gas-phase dissociative ionization e⁻ + AlH(nPr) → Al(nPr) + H⁺ + 2 e⁻ by CCSD(T)//ωB97X-D3(BJ) (remark: not checked against measurements) -> thermochemical reaction threshold ΔE(0 K) 15.58 eV
the gas-phase dissociative ionization e⁻ + RuOBr4 → RuOBr3⁺ + Br + 2 e⁻ by PBE0-D3(BJ)//ωB97X-D3(BJ) (remark: not checked against measurements) -> thermochemical reaction threshold ΔE(0 K) 10.29 eV